First-principles data

Crystal; Case; Functional; Remark; Result
clean tungsten (110) surface; "reaction Hf(MeCp)2Me(OMe) → C14H19HfO* + H* (by C-H scission; Hf(MeCp)2Me(OMe) = methoxo(methyl)bis(methylcyclopentadienyl)hafnium) at a full inhibitor layer of 3-hexyne (bound by hexyne → C6H9* + ½ H2; 3.4 per nm²), 1.48 nm² surface unit cell, gas-phase pressure of 10 Pa"; transition-state theory on rev-vdW-DF2//r2SCAN+rVV10; "not checked against measurements; a product has no bond to the surface, and might desorb; with estimated vibrations"; base-10 logarithm of the reverse rate coefficient in s⁻¹ at 250 °C 4.4
bare Ru(0001); "reaction HfCl4 → HfCl3* + Cl* at a full inhibitor layer of thiophene (bound by thiophene → C4H4S*; 2.5 per nm²), less one molecule per cell,, 1.57 nm² cell, gas at 10 Pa"; transition-state theory on rev-vdW-DF2//r2SCAN+rVV10; "not checked against measurements; an unconfirmed saddle; with estimated vibrations"; "base-10 logarithm of the reverse rate coefficient in s⁻¹ at 250 °C 11.0; log10 of the reaction probability at 250 °C 0.0"
bare TiN(100); "reaction RuO4 → RuO3* + O* at a full inhibitor layer of N,N-dimethylaniline (bound by PhNMe2 → C8H10N* + ½ H2; 2.2 per nm²), 1.78 nm² cell, gas at 10 Pa"; transition-state theory on r2SCAN+rVV10; "not checked against measurements; an unconfirmed saddle; its electronic state is in doubt; with estimated vibrations"; "base-10 logarithm of the reverse rate coefficient in s⁻¹ at 250 °C 9.0; log10 of the reaction probability at 250 °C 0.0"
amorphous HfO2 with 6.7×10¹⁴ OH/cm²; "reaction O-H* + Ru(tmm)(CO)3 → O-Ru(CO)3(tmm·H)* (Ru(tmm)(CO)3 = tricarbonyl(trimethylenemethane)ruthenium) at a full inhibitor layer of trimethoxy(propyl)silane (bound by Si(nPr)(OMe)3 + H* → SiC5H13O2* + CH4O; 2.5 per nm²), less one molecule per cell,, 1.19 nm² surface unit cell, gas-phase pressure of 10 Pa"; transition-state theory on HSE06-D3(BJ)//r2SCAN+rVV10; "not checked against measurements; one patch of a glass that a learned potential made; other bonds change too; with estimated vibrations"; base-10 logarithm of the reverse rate coefficient in s⁻¹ at 250 °C -4.1
clean molybdenum (110) surface; "reaction Hf(NMe2)4 → C8H23HfN4* + H* (by C-H scission; Hf(NMe2)4 = tetrakis(dimethylamido)hafnium) at a full inhibitor layer of bis(dimethylamino)dimethylsilane (bound by SiMe2(NMe2)2 → SiC6H17N2* + ½ H2; 2.0 per nm²), 1.54 nm² surface unit cell, gas-phase pressure of 10 Pa"; transition-state theory on optB88-vdW//r2SCAN+rVV10; "not checked against measurements; a product has no bond to the surface, and might desorb; an unconfirmed saddle; the inhibitors move aside, over an unknown barrier; with estimated vibrations"; base-10 logarithm of the reverse rate coefficient in s⁻¹ at 250 °C 5.7